Calculated properties

crystal & symmetry & case & functional & remark & result \\
\hline
alpha-Al$_2$O$_3$ & R$\bar{3}$c, #167 & complex of a germanium substitutional on aluminum and an yttrium substitutional on aluminum, charge 0, spin 1/2, about C3 symmetry, nucleus: Al with 6 O at 1.83 to 2.00 Å, 3.6 Å from the atom with the most spin, mean of 3 alike & HSE06 & this charge is never the stable one & e²qQ/h of ²⁷Al 3.15 MHz; EFG asymmetry parameter η 0.48; Voronoi spin population of the atom 0.003 electrons; net s-electron spin within the atom's projector augmented-wave sphere 0.001 electrons; l = 1 component of the spin population in the atom's PAW sphere 0.001 electrons; d contribution to the site's PAW-sphere spin magnetisation 0.001 electrons \\
wurtzite AlN & P63mc & Ca on Al's site, charge 0, spin 1/2, about Cs symmetry, nucleus: Al with 4 N at 1.86 to 1.90 Å, 1.9 Å from the atom with the most spin, mean of 2 alike & DD-PBE0 on HSE06 geometries & - & e²qQ/h of ²⁷Al 6.26 MHz; Voronoi spin population of the atom -0.005 electrons \\
ordered Hf$_{0.5}$Zr$_{0.5}$O$_2$ & Pc, #7 & complex of an aluminum substitutional on hafnium and a nitrogen substitutional on oxygen, polar orthorhombic phase, Hf and Zr in alternate (001) planes, charge +3, spin 1/2, on the O site with 2 Hf and 1 Zr at a mean 2.11 Å, about C1 symmetry, nucleus: Al with 4 O at 1.79 to 1.89 Å, 1 N at 1.94 Å, 1 Hf at 2.91 Å and 1 Zr at 2.93 Å, part of the defect, 1.94 Å from the atom with the most spin & r2SCAN on HSE06 geometries & - & e²qQ/h of ²⁷Al 12.4 MHz; Voronoi spin population of the atom 0.015 electrons \\
beta-SiC & - & complex of an aluminum substitutional on silicon and an aluminum substitutional on silicon, 3C polytype, charge -1, spin 1/2, about C2v symmetry, nucleus: Al with 4 C at 1.96 to 2.01 Å, part of the defect, 2.01 Å from the atom with the most spin, mean of 2 alike & PBEsol on HSE06 geometries & - & e²qQ/h of ²⁷Al 6.85 MHz; Voronoi spin population of the atom 0.027 electrons \\
rutile SnO$_2$ & P4$_2$/mnm, #136 & complex of an aluminum substitutional on tin and a tantalum substitutional on tin, charge +1, spin 1/2, about Cs symmetry, nucleus: Al with 6 O at 1.91 to 2.11 Å, part of the defect, 2.03 Å from the atom with the most spin & DD-PBE0 on HSE06 geometries & - & e²qQ/h of ²⁷Al 5.20 MHz; Voronoi spin population of the atom -0.008 electrons \\